First-principles data

Q: What does rev-vdW-DF2 give for PF2O adsorbed on Ru(0001)?
A: The shortest bond from adsorbate O to surface Ru is 2.28 Å, the shortest bond from adsorbate P to surface Ru is 2.25 Å, the O-P bond length within the adsorbate is 1.58 Å and the P-F bond length within the adsorbate is 1.59 Å.